{"compound": "Ni2LuMgP2", "space_group": "P-3m1", "method": "SevenNet-l3i5 (machine-learned potential)", "arithmetic mean of the Voigt and Reuss shear moduli [GPa]": 40.98, "isotropic Young's modulus in the Voigt–Reuss–Hill (VRH) scheme [GPa]": 108.6, "C11 [GPa]": 235.1, "C12 [GPa]": 116.5, "C13 [GPa]": 72.02, "C33 [GPa]": 90.12}
{"compound": "SnAg2Ba", "space_group": "R-3m", "method": "SevenNet-0 (machine-learned potential)", "arithmetic mean of the Voigt and Reuss shear moduli [GPa]": 13.41, "isotropic Young's modulus in the Voigt–Reuss–Hill (VRH) scheme [GPa]": 35.81, "C11 [GPa]": 66.36, "C12 [GPa]": 34.80, "C13 [GPa]": 21.41, "C33 [GPa]": 47.75}
{"compound": "In3As2P", "space_group": "I-4m2", "method": "PBEsol", "arithmetic mean of the Voigt and Reuss shear moduli [GPa]": 27.94, "isotropic Young's modulus in the Voigt–Reuss–Hill (VRH) scheme [GPa]": 72.36, "C11 [GPa]": 102.2, "C12 [GPa]": 28.12, "C13 [GPa]": 46.65, "C33 [GPa]": 82.53}
{"compound": "Zn2Y3Si", "space_group": "P4/mmm", "method": "SevenNet-0 (machine-learned potential)", "arithmetic mean of the Voigt and Reuss shear moduli [GPa]": 20.76, "isotropic Young's modulus in the Voigt–Reuss–Hill (VRH) scheme [GPa]": 56.66, "C11 [GPa]": 90.65, "C12 [GPa]": 64.91, "C13 [GPa]": 57.09, "C33 [GPa]": 89.36}
{"compound": "Cu2HfSc2", "space_group": "P-3m1", "method": "PET-MAD-S 1.6 (machine-learned potential)", "arithmetic mean of the Voigt and Reuss shear moduli [GPa]": 26.98, "isotropic Young's modulus in the Voigt–Reuss–Hill (VRH) scheme [GPa]": 73.11, "C11 [GPa]": 118.8, "C12 [GPa]": 79.62, "C13 [GPa]": 60.39, "C33 [GPa]": 119.9}
{"compound": "La2CuGeAl6", "space_group": "P4mm", "method": "PET-OMat-S (machine-learned potential)", "arithmetic mean of the Voigt and Reuss shear moduli [GPa]": 33.69, "isotropic Young's modulus in the Voigt–Reuss–Hill (VRH) scheme [GPa]": 87.76, "C11 [GPa]": 115.2, "C12 [GPa]": 47.59, "C13 [GPa]": 55.56, "C33 [GPa]": 119.3}
{"compound": "MgZn2Se3", "space_group": "Cm", "method": "PET-MAD-S 1.6 (machine-learned potential)", "arithmetic mean of the Voigt and Reuss shear moduli [GPa]": 23.77, "isotropic Young's modulus in the Voigt–Reuss–Hill (VRH) scheme [GPa]": 62.41, "highest zone-center phonon frequency of the computed cell [cm^-1]": 312.6, "formation energy referenced to the R3m phases of MgSe and ZnSe [meV per atom]": 14.48, "ν_H": 0.313, "longitudinal acoustic velocity (polycrystalline average) [km s⁻¹]": 4.384}
{"compound": "ordered Sn0.5Ge0.2Si0.3", "space_group": "Imm2", "method": "MACE-MPA-0 (machine-learned potential)", "arithmetic mean of the Voigt and Reuss shear moduli [GPa]": 17.79, "isotropic Young's modulus in the Voigt–Reuss–Hill (VRH) scheme [GPa]": 48.17, "ν_H": 0.354, "Vickers hardness predicted by an empirical model [GPa]": 2.686, "longitudinal acoustic velocity (polycrystalline average) [km s⁻¹]": 4.007, "polycrystalline transverse sound velocity [km s⁻¹]": 1.905}
{"compound": "SnHf2S6", "space_group": "C2/m", "method": "SevenNet-l3i5+D3(BJ) (machine-learned potential)", "arithmetic mean of the Voigt and Reuss shear moduli [GPa]": 25.77, "isotropic Young's modulus in the Voigt–Reuss–Hill (VRH) scheme [GPa]": 64.46, "ν_H": 0.251}
{"compound": "AuSrAs", "space_group": "P63/mmc", "method": "PBEsol", "arithmetic mean of the Voigt and Reuss shear moduli [GPa]": 37.12, "isotropic Young's modulus in the Voigt–Reuss–Hill (VRH) scheme [GPa]": 93.40, "C11 [GPa]": 154.8, "C12 [GPa]": 64.70, "C13 [GPa]": 27.88, "C33 [GPa]": 77.98}
{"compound": "Ga2InSb2P", "space_group": "Cmc21", "method": "PBEsol", "arithmetic mean of the Voigt and Reuss shear moduli [GPa]": 29.86, "isotropic Young's modulus in the Voigt–Reuss–Hill (VRH) scheme [GPa]": 75.88, "highest zone-center phonon frequency of the computed cell [cm^-1]": 341.5, "formation energy referenced to the Cmc21 phases of InGa2P3 and InGa2Sb3 [meV per atom]": 36.97, "ν_H": 0.270, "Vickers hardness predicted by an empirical model [GPa]": 4.509}
{"compound": "ordered In0.8Ga0.2P0.2Sb0.8", "space_group": "R3m", "method": "PET-OMAD-S (machine-learned potential)", "arithmetic mean of the Voigt and Reuss shear moduli [GPa]": 21.80, "isotropic Young's modulus in the Voigt–Reuss–Hill (VRH) scheme [GPa]": 56.35, "C11 [GPa]": 77.73, "C12 [GPa]": 29.56, "C13 [GPa]": 26.19, "C33 [GPa]": 88.15}
{"compound": "Ag2Nb3", "space_group": "I4/mmm", "method": "MACE-MPA-0 (machine-learned potential)", "arithmetic mean of the Voigt and Reuss shear moduli [GPa]": 45.38, "isotropic Young's modulus in the Voigt–Reuss–Hill (VRH) scheme [GPa]": 121.6, "C11 [GPa]": 184.2, "C12 [GPa]": 125.7, "C13 [GPa]": 100.4, "C33 [GPa]": 143.0}
{"compound": "Cs2HgI", "space_group": "Cmcm", "method": "PET-OMat-S (machine-learned potential)", "arithmetic mean of the Voigt and Reuss shear moduli [GPa]": 2.86, "isotropic Young's modulus in the Voigt–Reuss–Hill (VRH) scheme [GPa]": 7.30, "ν_H": 0.274, "longitudinal acoustic velocity (polycrystalline average) [km s⁻¹]": 1.491, "polycrystalline transverse sound velocity [km s⁻¹]": 0.831, "θ_D from elastic constants [K]": 70.61}
{"compound": "TlAuScLi", "space_group": "F-43m", "method": "PET-MAD-S 1.6 (machine-learned potential)", "arithmetic mean of the Voigt and Reuss shear moduli [GPa]": 24.10, "isotropic Young's modulus in the Voigt–Reuss–Hill (VRH) scheme [GPa]": 64.93, "C11 [GPa]": 79.00, "C12 [GPa]": 66.88, "C44 [GPa]": 54.63, "ν_H": 0.347}
{"compound": "Sc2HfP2", "space_group": "Immm", "method": "MACE-MPA-0 (machine-learned potential)", "arithmetic mean of the Voigt and Reuss shear moduli [GPa]": 41.78, "isotropic Young's modulus in the Voigt–Reuss–Hill (VRH) scheme [GPa]": 106.7, "ν_H": 0.277, "longitudinal acoustic velocity (polycrystalline average) [km s⁻¹]": 4.982, "polycrystalline transverse sound velocity [km s⁻¹]": 2.766, "θ_D from elastic constants [K]": 337.4}
{"compound": "AgLuSrSe3", "space_group": "Cmcm", "method": "PET-OMAD-S (machine-learned potential)", "arithmetic mean of the Voigt and Reuss shear moduli [GPa]": 17.23, "isotropic Young's modulus in the Voigt–Reuss–Hill (VRH) scheme [GPa]": 46.04, "ν_H": 0.336, "longitudinal acoustic velocity (polycrystalline average) [km s⁻¹]": 3.165, "polycrystalline transverse sound velocity [km s⁻¹]": 1.573, "θ_D from elastic constants [K]": 181.9}
{"compound": "Na5PS", "space_group": "P4/mmm", "method": "PBEsol", "arithmetic mean of the Voigt and Reuss shear moduli [GPa]": 19.49, "isotropic Young's modulus in the Voigt–Reuss–Hill (VRH) scheme [GPa]": 47.66, "C11 [GPa]": 61.49, "C12 [GPa]": 6.40, "C13 [GPa]": 19.83}
{"compound": "AlTaZrC", "space_group": "P-6m2", "method": "MACE-MPA-0 (machine-learned potential)", "arithmetic mean of the Voigt and Reuss shear moduli [GPa]": 87.63, "isotropic Young's modulus in the Voigt–Reuss–Hill (VRH) scheme [GPa]": 219.8, "C11 [GPa]": 272.0, "C12 [GPa]": 96.57, "C13 [GPa]": 90.08, "C33 [GPa]": 247.1}
{"compound": "TaWGeSi3", "space_group": "Cm", "method": "PET-OMAD-S (machine-learned potential)", "arithmetic mean of the Voigt and Reuss shear moduli [GPa]": 137.9, "isotropic Young's modulus in the Voigt–Reuss–Hill (VRH) scheme [GPa]": 332.2, "ν_H": 0.204, "longitudinal acoustic velocity (polycrystalline average) [km s⁻¹]": 6.050, "polycrystalline transverse sound velocity [km s⁻¹]": 3.688, "θ_D from elastic constants [K]": 500.3}
{"compound": "rhombohedral AlBiO3", "method": "PET-OMAD-S (machine-learned potential)", "arithmetic mean of the Voigt and Reuss shear moduli [GPa]": 74.91, "isotropic Young's modulus in the Voigt–Reuss–Hill (VRH) scheme [GPa]": 190.1, "C11 [GPa]": 296.6, "C12 [GPa]": 119.0, "C13 [GPa]": 49.39, "C33 [GPa]": 230.7}
{"compound": "Mo3RuC2N2", "space_group": "P-3m1", "method": "MACE-MPA-0 (machine-learned potential)", "arithmetic mean of the Voigt and Reuss shear moduli [GPa]": 153.2, "isotropic Young's modulus in the Voigt–Reuss–Hill (VRH) scheme [GPa]": 401.8, "C11 [GPa]": 551.9, "C12 [GPa]": 220.5, "C13 [GPa]": 253.7, "C33 [GPa]": 642.4}
{"compound": "Cs5AuO2Se", "space_group": "P4/mmm", "method": "LDA", "arithmetic mean of the Voigt and Reuss shear moduli [GPa]": 9.03, "isotropic Young's modulus in the Voigt–Reuss–Hill (VRH) scheme [GPa]": 24.30, "C11 [GPa]": 45.17, "C12 [GPa]": 10.45, "C13 [GPa]": 17.05}
{"compound": "W4TaTi", "space_group": "Cmmm", "method": "EAM (force field)", "arithmetic mean of the Voigt and Reuss shear moduli [GPa]": 118.3, "isotropic Young's modulus in the Voigt–Reuss–Hill (VRH) scheme [GPa]": 305.1, "ν_H": 0.289, "longitudinal acoustic velocity (polycrystalline average) [km s⁻¹]": 4.947, "polycrystalline transverse sound velocity [km s⁻¹]": 2.694, "θ_D from elastic constants [K]": 352.4}
{"compound": "In2AgAsSe2", "space_group": "I-4m2", "method": "PET-OMAD-S (machine-learned potential)", "arithmetic mean of the Voigt and Reuss shear moduli [GPa]": 17.25, "isotropic Young's modulus in the Voigt–Reuss–Hill (VRH) scheme [GPa]": 46.57, "C11 [GPa]": 80.34, "C12 [GPa]": 31.28, "C13 [GPa]": 44.28, "C33 [GPa]": 65.05}
{"compound": "SnZnRh", "space_group": "F-43m", "method": "PET-OMAD-S (machine-learned potential)", "arithmetic mean of the Voigt and Reuss shear moduli [GPa]": 18.76, "isotropic Young's modulus in the Voigt–Reuss–Hill (VRH) scheme [GPa]": 53.27, "C11 [GPa]": 132.4, "C12 [GPa]": 99.42, "C44 [GPa]": 20.47, "ν_H": 0.420}
{"compound": "MgSb2F8", "space_group": "C2/m", "method": "HSE06+D3(BJ)", "arithmetic mean of the Voigt and Reuss shear moduli [GPa]": 18.41, "isotropic Young's modulus in the Voigt–Reuss–Hill (VRH) scheme [GPa]": 47.69, "ν_H": 0.295}
{"compound": "ordered Mg0.8Hg0.2O", "space_group": "I4/m", "method": "PET-MAD-S 1.6 (machine-learned potential)", "arithmetic mean of the Voigt and Reuss shear moduli [GPa]": 85.72, "isotropic Young's modulus in the Voigt–Reuss–Hill (VRH) scheme [GPa]": 215.1, "C11 [GPa]": 234.5, "C12 [GPa]": 91.68, "C13 [GPa]": 103.5, "C33 [GPa]": 250.0}
{"compound": "LiScRhAs", "space_group": "F-43m", "method": "PET-MAD-S 1.6 (machine-learned potential)", "arithmetic mean of the Voigt and Reuss shear moduli [GPa]": 35.69, "isotropic Young's modulus in the Voigt–Reuss–Hill (VRH) scheme [GPa]": 97.69, "C11 [GPa]": 139.4, "C12 [GPa]": 116.2, "C44 [GPa]": 72.29, "ν_H": 0.369}
{"compound": "Sr2SBr2", "space_group": "R-3m", "method": "vdW-DF3-opt2", "arithmetic mean of the Voigt and Reuss shear moduli [GPa]": 11.45, "isotropic Young's modulus in the Voigt–Reuss–Hill (VRH) scheme [GPa]": 29.08, "C11 [GPa]": 51.15, "C12 [GPa]": 14.07, "C13 [GPa]": 11.70}
{"compound": "ordered LaCo2Si0.5Ge1.5", "space_group": "Amm2", "method": "SevenNet-l3i5 (machine-learned potential)", "arithmetic mean of the Voigt and Reuss shear moduli [GPa]": 40.72, "isotropic Young's modulus in the Voigt–Reuss–Hill (VRH) scheme [GPa]": 108.9, "highest zone-center phonon frequency of the computed cell [cm^-1]": 337.3, "formation energy referenced to the I4/mmm phases of LaCo2Ge2 and LaCo2Si2 [meV per atom]": -0.272, "ν_H": 0.337, "longitudinal acoustic velocity (polycrystalline average) [km s⁻¹]": 4.726}
{"compound": "anhydrous calcium sulfate (CaSO4)", "space_group": "Pmn21", "experimental value": "CaSO4 (anhydrite, Cmcm): shear modulus 33.6 GPa, Young's modulus 87 GPa, Poisson's ratio 0.28, longitudinal speed of sound 6.01 km/s (isotropic polycrystalline average), transverse speed of sound 3.37 km/s", "method": "PBEsol", "arithmetic mean of the Voigt and Reuss shear moduli [GPa]": 26.35, "isotropic Young's modulus in the Voigt–Reuss–Hill (VRH) scheme [GPa]": 68.29, "ν_H": 0.296, "longitudinal acoustic velocity (polycrystalline average) [km s⁻¹]": 5.540, "polycrystalline transverse sound velocity [km s⁻¹]": 2.984}